Crystal & Space group & Case & Theory & Remark & Result \\
\hline
bare (0001) face of alpha-phase Al$_{2}$O$_{3}$ & - & etch step *Al + *OH + HF(g) → *Al-F + H2O(g) (HF turning OH into H2O; once the site has reacted with 1 HF), 1.37 nm² slab cell & rev-vdW-DF2//r2SCAN+rVV10 & not checked against measurements; a surface atom is also pulled from its site & energy change of reaction, separated reactants to products after desorption 1.52 eV; energy change from the separated reactants to the products as adsorbed, desorption not included 0.29 eV \\
alpha-quartz SiO2 & P3221 & Fe on Si's site, charge 0, spin 2, about C2 symmetry, nucleus: O with 1 Si at 1.62 Å and 1 Fe at 1.74 Å, 1.74 Å from the atom with the most spin, mean of 2 alike & HSE06 & - & ¹⁷O A-tensor eigenvalue of smallest magnitude -8.24 MHz; intermediate-magnitude principal value of the ¹⁷O hyperfine tensor -19.9 MHz; largest-magnitude principal value of the ¹⁷O hyperfine tensor -25.5 MHz; A$_{iso}$^core(¹⁷O) 3.14 MHz \\
hexagonal La2O3 & P-3m1 & Pb on La's site & r2SCAN & - & minimum Pb–O interatomic distance in charge state +1 2.19 Å; Pb off-site displacement, q = +1 0.24 Å; minimum Pb–O interatomic distance in charge state -1 2.41 Å; Pb off-site displacement, q = -1 0.04 Å \\
amorphous In-Ga oxide (In:Ga = 3:1) & - & O atom (bonded to 2 In and 1 Ga; 3.04 Å from the defect) at an O vacancy holding one H (charge +1; as H on metal; the missing O was bonded to 1 In and 2 Ga; nearest metals Ga at 1.8 Å, Ga at 2.2 Å, In at 2.3 Å, In at 3.2 Å and Ga at 3.2 Å) & HSE06 on r2SCAN geometries & such values missed their lab check; a learned potential made the glass & ¹⁷O quadrupolar coupling constant C_Q 5.48 MHz \\